First-principles data

Task: estimate the HSE06 on r²SCAN geometries result for an O atom (bonded to 1 In, 1 Ga and 2 Zn; to 1 In and 3 Zn without the defect; 2.91 Å from the defect) at an O vacancy holding one H (charge -1; as H on metal; the missing O was bonded to 2 In, 1 Ga and 1 Zn; nearest metals In at 1.3 Å, In at 2.1 Å, Ga at 2.3 Å, Zn at 2.7 Å and Ga at 3.4 Å) in amorphous InGaZnO4 (cooled at 3 K/ps) (remark: such values missed their lab check; a learned potential made the glass; metals trap two of the electrons, and in HSE06 such forms are almost never as stable as charge +1).
Answer: ¹⁷O QCC (C_Q) 2.56 MHz